Calculated properties

WC run on ZrTe2 in P-3m1, #164, two-dimensional structure, 4-layer finished: density of states within about 0.2 eV of the Fermi energy = 0.338 states/eV per atom
DFT-PBEsol run on AcN(10-10) in P6_3mc, #186, 14.7 Å thin film finished: density of states within about 0.2 eV of the Fermi energy = 0.100 states/eV per atom
DFT (LDA) run on Mn3Sn(0001) in P6_3/mmc, #194, 4.3 Å thin film finished: density of states within about 0.2 eV of the Fermi energy = 1.170 states/eV per atom, spin polarization P close to the Fermi level = -58.43 %, maximum local spin moment = 3.638 μ_B
DFT-PBEsol run on AgMg3, (0001) film, about 12 Å thick, with Zn for the outermost Ag (remark: doubtful) finished: density of states within about 0.2 eV of the Fermi energy = 0.390 states/eV per atom
DFT-PBE run on PdAuSn8(010) in C222, #21, 17.6 Å thin film (remark: doubtful) finished: density of states within about 0.2 eV of the Fermi energy = 0.471 states/eV per atom
DFT-PBEsol run on Ti2SeS(11-20) in P-6m2, #187, 8.2 Å thin film finished: density of states within about 0.2 eV of the Fermi energy = 0.882 states/eV per atom
vdW-DF-cx run on Ta2V(110) in I4/mmm, #139, 11.2 Å thin film finished: density of states within about 0.2 eV of the Fermi energy = 1.391 states/eV per atom
DFT-PBE run on dhcp Co(0001), 10.1 Å thin film finished: density of states within about 0.2 eV of the Fermi energy = 0.975 states/eV per atom, spin polarization P close to the Fermi level = -67.55 %, maximum local spin moment = 1.757 μ_B
optB86b-vdW run on Li2ZnSi3 in P3m1, #156 finished: density of states within about 0.2 eV of the Fermi energy = 0.198 states/eV per atom
vdW-DF2 run on TaNiAl2(100) in I-4m2, #119, 7.6 Å thin film finished: density of states within about 0.2 eV of the Fermi energy = 0.826 states/eV per atom
revPBE run on MnCoPd2 in Pmmm, (110) surface, 6.7 Å film finished: density of states within about 0.2 eV of the Fermi energy = 0.978 states/eV per atom, spin polarization P close to the Fermi level = -73.69 %, maximum local spin moment = 4.005 μ_B
DFT-PBEsol run on MgYRu(010) in Cmcm, #63, 13.6 Å thin film finished: density of states within about 0.2 eV of the Fermi energy = 0.976 states/eV per atom